First-principles data

Task: estimate the r2SCAN+rVV10 result for monoclinic C<sub>6</sub>H<sub>6</sub>N<sub>2</sub>S (P2<sub>1</sub>/c).
Answer: heat of formation -0.02 eV/atom

Task: estimate the DFT (r2SCAN) result for hexagonal Zr<sub>4</sub>CuInN<sub>2</sub> (P-6m2).
Answer: heat of formation -1.07 eV/atom

Task: estimate the r2SCAN+U+rVV10 result for TlMnSnCl5 (C2/c).
Answer: heat of formation -1.26 eV/atom

Task: estimate the DFT (r2SCAN) result for Mg6In2N (Fm-3m).
Answer: heat of formation -0.31 eV/atom

Task: estimate the r2SCAN+rVV10 result for monoclinic thallium cerium uranium sulfide Tl2Ce2US6 (No. 12).
Answer: heat of formation -1.67 eV/atom

Task: estimate the DFT (r2SCAN) result for rhombohedral Ti<sub>2</sub>(PO<sub>4</sub>)<sub>3</sub> (R-3c).
Answer: heat of formation -2.62 eV/atom

Task: estimate the r2SCAN+rVV10 result for tetragonal ordered Mg<sub>0.25</sub>Hg<sub>0.5</sub>Cd<sub>0.25</sub>Te (I-42m).
Answer: heat of formation -0.46 eV/atom

Task: estimate the DFT (r2SCAN) result for tetragonal Ca<sub>4</sub>ScSn<sub>3</sub> (I4/mcm).
Answer: heat of formation -0.78 eV/atom

Task: estimate the DFT (r2SCAN) result for hexagonal Y<sub>3</sub>IrAl<sub>3</sub>GeSi (P-6).
Answer: heat of formation -0.96 eV/atom

Task: estimate the r2SCAN+rVV10 result for orthorhombic Tl<sub>2</sub>PbBr<sub>4</sub> (Pbam).
Answer: heat of formation -0.98 eV/atom

Task: estimate the r2SCAN+U result for monoclinic MgMn<sub>6</sub>O<sub>12</sub> (Cc).
Answer: heat of formation -2.01 eV/atom

Q: What does r2SCAN+rVV10 give for orthorhombic FrLi<sub>2</sub>As (Pmmn)?
A: The heat of formation is -0.69 eV/atom.

Q: What does DFT (r2SCAN) give for tetragonal Ni<sub>2</sub>FeAl (I4/mmm)?
A: The heat of formation is -0.35 eV/atom.

Task: estimate the DFT (r2SCAN) result for tetragonal Zr<sub>5</sub>Si<sub>2</sub>Te (I4/mcm).
Answer: heat of formation -0.91 eV/atom

Task: estimate the r2SCAN+rVV10 result for orthorhombic Ba<sub>2</sub>ThS<sub>4</sub> (Pbam).
Answer: heat of formation -2.42 eV/atom

Q: What does r2SCAN+U give for rhombohedral Ba<sub>4</sub>NiOs<sub>2</sub>O<sub>12</sub> (R-3m)?
A: The heat of formation is -2.20 eV/atom.

Task: estimate the r2SCAN+rVV10 result for cubic SrEuAuBi (F-43m).
Answer: heat of formation -0.96 eV/atom

Q: What does DFT (r2SCAN) give for cubic Er<sub>6</sub>Mn<sub>23</sub> (Fm-3m)?
A: The heat of formation is -0.12 eV/atom.

Task: estimate the r2SCAN+U result for trigonal Ba<sub>3</sub>NiRu<sub>2</sub>O<sub>9</sub> (P-3m1).
Answer: heat of formation -2.15 eV/atom

Task: estimate the DFT (r2SCAN) result for tetragonal LaCoCuGe<sub>2</sub> (I-4m2).
Answer: heat of formation -0.55 eV/atom

Task: estimate the DFT (r2SCAN) result for Yb2Ag7 (Cmcm).
Answer: heat of formation -0.23 eV/atom

Task: estimate the DFT (r2SCAN) result for orthorhombic La<sub>3</sub>Pd<sub>3</sub>Pt (Imm2).
Answer: heat of formation -0.93 eV/atom

Q: What does r2SCAN+rVV10 give for monoclinic Tl<sub>3</sub>Mg<sub>2</sub>NpSe<sub>6</sub> (C2/m)?
A: The heat of formation is -1.04 eV/atom.

Task: estimate the DFT (r2SCAN) result for monoclinic PbAcO<sub>2</sub>F (P2<sub>1</sub>/m).
Answer: heat of formation -2.91 eV/atom

Task: estimate the r2SCAN+rVV10 result for Zn2IBr3 (Pmm2).
Answer: heat of formation -0.92 eV/atom

Q: What does r2SCAN+rVV10 give for triclinic Cs<sub>2</sub>IBr<sub>8</sub> (P-1)?
A: The heat of formation is -0.77 eV/atom.

Task: estimate the r2SCAN+rVV10 result for monoclinic GeNb<sub>2</sub>Se<sub>4</sub> (P2<sub>1</sub>/c).
Answer: heat of formation -0.84 eV/atom

Q: What does DFT (r2SCAN) give for orthorhombic Mn<sub>3</sub>Pt<sub>4</sub>Au (Pmmm)?
A: The heat of formation is -0.60 eV/atom.

Q: What does DFT (r2SCAN) give for cubic UOs<sub>2</sub>Zn<sub>20</sub> (Fd-3m)?
A: The heat of formation is -0.12 eV/atom.

Q: What does r2SCAN+U give for cubic Ba<sub>2</sub>CaFeO<sub>6</sub> (Fm-3m)?
A: The heat of formation is -2.36 eV/atom.

Q: What does DFT (r2SCAN) give for RhPdSb4 (P21/c)?
A: The heat of formation is -0.38 eV/atom.

Q: What does r2SCAN+rVV10 give for monoclinic C<sub>14</sub>H<sub>10</sub>Cl<sub>2</sub>Fe<sub>2</sub>O<sub>4</sub>Si (C2/c)?
A: The heat of formation is -0.32 eV/atom.